First-principles data

* gaseous NbO(OH)(OiPr)2⁻, doublet, anion of: hydroxodiisopropoxooxoniobium: ωB97X-D3(BJ) shortest center-to-ligand Nb-O distance 1.749 Å, max. central atom-ligand distance d(Nb-O) 2.018 Å, smallest O–Nb–O bond angle 95 deg, θ_max(O–Nb–O) 132 deg